Simulation summary

[r2SCAN+D3(BJ)-ATM] RbPtO₆Cl in P312, No. 149: ε(0) = 8
[r²SCAN] K₃YLu₂Te₆ in C2/m, No. 12: ε(0) = 12
[PBEsol] La₆MoO₁₂ in R3̄, No. 148, (101̄0) in-plane biaxial strain of +0.75%: ε(0) = 31
[PBEsol] KMgTlF₄ in I4mm, No. 107: ε(0) = 14
[PBEsol] Cs₂RbKClF₃ in Pm, No. 6: ε(0) = 8
[r²SCAN] CaGa₂O₄ in P2₁/m, No. 11: ε(0) = 13 [measured: CaGa2O4 (phase not stated): static permittivity = 10.6 (ceramic, at microwave frequency, sintered at 1275 C)]
[PBEsol] CsK₂ScP₂O₈ in P3̄m1, No. 164, uniaxially strained by +2.4% along [112̄0]: ε(0) = 11
[PBEsol] B1 SrS: ε(0) = 12 [measured: static permittivity = 9.4]